First-principles data

1. Mg2Zn2S3Se (space group P3m1), ε_biax = -1.6% in the (0001) plane: SevenNet-l3i5+D3(BJ) (machine-learned potential) elastic strain energy 3.849 meV per atom, mean in-plane stress σ∥ (positive = tensile) -1.808 GPa